DFT results

At the r2SCAN meta-GGA level, K in the Cu matrix shows a SFE slope dγ_SF/dc of -4.89 mJ/m² per at.%, a stacking fault energy of the pure metal of 51.1 mJ/m² and a solute misfit volume of 16.7 Å^3.
According to r2SCAN meta-GGA, Hg in the Cu matrix has a SFE slope dγ_SF/dc of -2.89 mJ/m² per at.%, a stacking fault energy of the pure metal of 51.1 mJ/m² and a solute misfit volume of 9.76 Å^3.
According to r2SCAN meta-GGA, Sr in the Cu matrix has a SFE slope dγ_SF/dc of -5.46 mJ/m² per at.%, a stacking fault energy of the pure metal of 51.1 mJ/m² and a solute misfit volume of 20.6 Å^3.